First-principles data

BaCa2Au3 (space group Cmmm)
functional: r²SCAN
mean Bader charge (Ba): 1.18 e
mean Bader charge (Ca): 1.40 e
mean Bader charge (Au): -1.33 e

tetragonal NbPd9Zn2 (space group No. 123)
functional: r²SCAN
mean Bader charge (Nb): 1.57 e
mean Bader charge (Pd): -0.29 e
mean Bader charge (Zn): 0.54 e

tetragonal Ga8Al (space group No. 139)
functional: r²SCAN
mean Bader charge (Ga): -0.07 e
mean Bader charge (Al): 0.52 e

monoclinic cesium hydrogen sulfate
functional: r²SCAN
mean Bader charge (Cs): 0.93 e
mean Bader charge (H): 0.66 e
mean Bader charge (S): 4.03 e
mean Bader charge (O): -1.40 e

orthorhombic Ba3Al2Sn3 (space group No. 63)
functional: r²SCAN
mean Bader charge (Ba): 1.17 e
mean Bader charge (Al): 0.54 e
mean Bader charge (Sn): -1.53 e

SrZr(PO4)2 (space group P-1)
functional: r²SCAN
mean Bader charge (Sr): 1.72 e
mean Bader charge (Zr): 2.78 e
mean Bader charge (P): 3.88 e
mean Bader charge (O): -1.53 e

BaLa2In2 (space group P4/mbm)
functional: r²SCAN
mean Bader charge (Ba): 1.03 e
mean Bader charge (La): 1.00 e
mean Bader charge (In): -1.51 e

tetragonal Ag4AsSe5 (space group No. 79)
functional: r²SCAN
mean Bader charge (Ag): 0.42 e
mean Bader charge (As): 0.58 e
mean Bader charge (Se): -0.45 e

orthorhombic V2CoRh5 (space group No. 55)
functional: r²SCAN
mean Bader charge (V): 1.27 e
mean Bader charge (Co): 0.07 e
mean Bader charge (Rh): -0.52 e

RbAl2F7 (space group P2/m)
functional: r²SCAN
mean Bader charge (Rb): 0.93 e
mean Bader charge (Al): 2.65 e
mean Bader charge (F): -0.89 e

LuAl3(BO3)4 (space group R32)
functional: r²SCAN
mean Bader charge (Lu): 2.29 e
mean Bader charge (Al): 2.61 e
mean Bader charge (B): 2.43 e
mean Bader charge (O): -1.65 e

MgZrRh (space group Pnma)
functional: r²SCAN
mean Bader charge (Mg): 1.49 e
mean Bader charge (Zr): 1.38 e
mean Bader charge (Rh): -2.87 e

Li4CoIrO6 (space group C2)
functional: r2SCAN+U
mean Bader charge (Li): 0.90 e
mean Bader charge (Co): 1.49 e
mean Bader charge (Ir): 1.99 e
mean Bader charge (O): -1.18 e

C8H8Br2CdN2S2 (space group P-1)
functional: r2SCAN+rVV10
mean Bader charge (N): -1.30 e
mean Bader charge (H): 0.08 e
mean Bader charge (Cd): 1.16 e
mean Bader charge (C): 0.17 e
mean Bader charge (S): 0.33 e
mean Bader charge (Br): -0.63 e

tetragonal neptunium tetraboride (space group No. 127)
functional: r²SCAN
mean Bader charge (Np): 1.60 e
mean Bader charge (B): -0.40 e

monoclinic ordered La2Sn0.5Si0.5 (space group No. 11)
functional: r²SCAN
mean Bader charge (La): 0.94 e
mean Bader charge (Sn): -1.86 e
mean Bader charge (Si): -1.92 e